Calculated properties

NaCdBi intermetallic in F-43m, cubic by PBEsol, at 300 K with vibrations -> V(300 K) from PBEsol including phonons 28.93 Å^3/atom
Hf6CoTe2 (hafnium cobalt telluride) in P-62m, hexagonal by r²SCAN+rVV10 -> net transport spin polarization along the majority-spin direction 0.0 %, vF (rms) 4.27 10⁵ m/s, smallest principal plasma frequency 1.33 eV, resistivity scaling figure of merit ρ0 × λ 18.5 10⁻¹⁶ Ω m², ρλ along the best axis 6.9 10⁻¹⁶ Ω m², ρλ along the worst axis 113.4 10⁻¹⁶ Ω m²